amorphous In-Ga-O with In:Ga = 1:2, Ga atom (bonded to 4 O at 1.81 to 1.87 Å), pristine, quenched model 6 | r²SCAN (remark: such values missed their lab check; a learned potential made the glass) | ⁷¹Ga NMR quadrupolar coupling parameter C_Q: 17.0 MHz | EFG tensor asymmetry: 0.59
gas-phase reaction SiCl(CH3)3 + SiH(OSiH3)3 → SiH(CH3)3 + SiCl(OSiH3)3, second reactant: a molecular model of a hydride; surface modeled: silica | ωB97X-D3(BJ) | ΔSr(T = 298 K, P = 1 bar): 10.9 J/(mol K)
an O vacancy in amorphous In-Sc oxide (In:Sc = 5:1), mean over sites | HISS + transition-state theory with r2SCAN prefactors (remark: a learned potential made the glass; not checked against measurements) | log10(k/s⁻¹) for the lowest-barrier vacancy jump at 100 °C, q = +2: 4.2 | log10(k/s⁻¹) for the lowest-barrier vacancy jump at 250 °C, q = +2: 6.7 | log10(k/s⁻¹) for the lowest-barrier vacancy jump at 400 °C, q = +2: 8.1
wurtzite Al0.67Sc0.33N(0001) capacitor with short-circuited Pt(111) electrodes, 8 cation planes thick, ordered alloy with zigzag chains of the rarer cation, fcc Pt strained to fit the film, abrupt single-domain model, with Al in place of the metal of the electrode's first plane at its top interface, polarized away from the top interface, at the interface that the polarization points away from | r2SCAN+rVV10 (remark: not checked against measurements; an electrode reconstructed) | surface density of atomic contacts between the film's aluminum and the electrode's aluminum: 3.6 per nm² | minimum Al–Al contact distance across the film/electrode interface: 2.89 Å | Al–Al distance averaged over contacts spanning the film–electrode interface: 2.89 Å | area-normalised count of contacts from film scandium to electrode aluminum: 3.6 per nm² | minimum d(Sc–Al) across the interface (film Sc, electrode Al): 3.21 Å | mean separation of film Sc and electrode Al atoms in contact across the interface: 3.21 Å
amorphous In-Ga-Zn-O (In:Ga:Zn = 1:4:1), Ga atom (with a share of the trapped electrons; neighbours O at 1.88, 1.95 and 1.95 Å; nearest metal In at 3.01 Å; 1.35 Å from the defect) at an O vacancy (charge 0; the missing O was bonded to 1 In and 2 Ga; nearest metals Ga at 1.3 Å, In at 1.9 Å, Ga at 2.0 Å, Zn at 3.3 Å and Ga at 3.4 Å) | HSE06 ΔSCF on r2SCAN geometries (remark: not checked against measurements; a learned potential made the glass) | gallium 2p core-level binding energy minus its mean value in the film without defects: -0.44 eV
bare TiO2(110) in the rutile structure, ordered monolayer of the carboxylic acid C19H38O2 (R-COOH → RCOO* + H*, R = octadecyl, H* on a surface anion), coverage 5.23 molecules nm⁻², 2 per surface cell | optB88-vdW on rev-vdW-DF2 geometries (remark: not checked against measurements; sensitive to the slab's thickness; not every molecule is bonded to the surface; protons moved, so the layer isn't quite the equation's product) | reaction energy per molecule relative to the uncoated surface and gas-phase molecules (negative = favorable): -3.54 eV
TaSi2 (P6222), N trapped at a vacancy of Ta, N next to 4 Si, including the vacancy's formation, N taken from N2 gas, removed Ta referred to the pure element | PBEsol on rescaled r2SCAN geometries (remark: not checked against measurements) | E_sol (no ZPE): 3.92 eV | solution energy including r2SCAN zero-point energy: 3.94 eV
transition state for conversion of SiF(CH3)3 and HF into SiF2(CH3)2 and CH4 by homogeneous vapor-phase protonolysis, singlet pathway | ωB97X-D3(BJ) | interatomic distance R(Si-C) of the cleaving bond: 2.11 Å | Mayer bond order of the scissile silicon–carbon bond: 0.67 | interatomic distance R(H-F) of the cleaving bond: 1.23 Å | Mayer bond order of the scissile hydrogen–fluorine bond: 0.35 | length of the forming Si–F bond: 2.00 Å | Mayer bond order between the bond-forming Si and F atoms: 0.49
amorphous SiO2 surface with OH at an areal density of 4.1 nm⁻², C atom (in C12H14Hf; bonded to 3 H and C; one of 2 alike) of the adsorbed product of the step O-H* + O-Hf(MeCp)2(OMe)* → (O)2Hf(MeCp)2* + MeOH (earlier: Hf(MeCp)2Me(OMe) binds at O-H and loses Me as CH4), surface concentration Γ = 0.69 nm⁻² | r2SCAN ΔSCF on r2SCAN+rVV10 geometries (remark: not checked against measurements; one small patch, and a learned potential made the glass; the surface is metastable, as it has a lower form; the product may have lower forms) | core-level C 1s binding-energy shift (relative to C bonded to 3 H and C in gaseous Hf(MeCp)2Me(OMe)): 0.17 eV
2H-AlN, Ca_Al-S_N, lowest-energy configuration for each charge state | HSE (remark: not checked against measurements) | P_min (q = +1, EF at VBM), lowest principal value of the elastic dipole tensor Pij (P > 0 for expansion): 30.7 eV | intermediate principal double-force moment of the defect (elastic dipole, positive = expansive), charge +1, Fermi level at the top of the valence band: 31.0 eV | highest principal component of the elastic dipole tensor, P_max (charge state +1, Fermi level at the valence band maximum, positive for expansion of the host): 32.2 eV
zincblende GaP (#216), N_P-H_i, charge 0, spin 1/2, about C3v symmetry, nucleus: P with 4 Ga at 2.33 to 2.36 Å, 2.33 Å from the atom with the most spin, mean of 3 alike | r2SCAN on HSE06 geometries | net spin within the atom's Voronoi cell: 0.050 electrons
amorphous Ir54Ta36N10, melt-quenched | r2SCAN on PBEsol geometries (remark: a learned potential made the glass) | total DOS per atom at the Fermi energy: 0.51 states/(eV atom)